First-principles data

We ran SOGGA on a neutral missing indium atom (12-fold site) in SmCoIn5 (P4/mmm) (cell size N_atoms = 28) (remark: not the ground state) and found that its near-Fermi-level density of states (DOS, window half-width ≈ 0.4 eV) is 1.594 states/eV per atom, its spin polarization around the Fermi energy is 66.18 %, its total magnetic moment per cell is 22.91 μ_B and its maximum spin magnetic moment on a single atom is 5.417 μ_B.
When Ba4Ag2Ga (R-3m) is calculated with r2SCAN+SOC, the near-Fermi-level density of states (DOS, window half-width ≈ 0.4 eV) is 0.746 states/eV per atom.
When YLuCl2Br4 (C2) is calculated with LAK (remark: doubtful: it includes the strain energy of another functional's geometry), the ΔH_mix relative to YClBr2 (C2/m) and LuClBr2 (C2/m) is 0.527 meV atom⁻¹.
When a neutral indium-on-potassium antisite defect in K2NaInAs2 (C2/c) (supercell size: 24 atoms, reference: pure elements) is calculated with PET-OMat-S (machine-learned potential), the defect formation energy is 1.19 eV.